Calculations on TaNbAl$_{6}$ (C2/m) with PET-OMat-S (machine-learned potential) yield a cell volume per atom of 16.0 Å³/atom.